Calculated properties

tetragonal Sr3PbS4 (space group P4/mmm, tetragonal) by PBEsol (remark: without LO-TO splitting) -> highest-frequency Γ mode without LO–TO splitting 240 cm^-1
CoNi2Ga (space group P4/mmm) by LDA (remark: without LO-TO splitting) -> highest-frequency Γ mode without LO–TO splitting 296 cm^-1
CdHgZn2Te4 (space group Pm) by SevenNet-l3i5+D3(BJ) (machine-learned potential) (remark: without LO-TO splitting) -> highest-frequency Γ mode without LO–TO splitting 185 cm^-1
trigonal Ca2YTe3 (space group P-3m1, trigonal) by PBEsol (remark: without LO-TO splitting) -> highest-frequency Γ mode without LO–TO splitting 209 cm^-1